DFT results

## orthorhombic RbAuPuS3 (Cmcm, no. 63)
r2SCAN+rVV10 results
sizes of spin moments (with spin-orbit coupling, Pu): 3.92 μB

## orthorhombic KNiUTe3 (Cmcm, no. 63)
r2SCAN+rVV10 results
sizes of spin moments (with spin-orbit coupling, Ni): 0.80 μB
sizes of spin moments (with spin-orbit coupling, U): 2.00 μB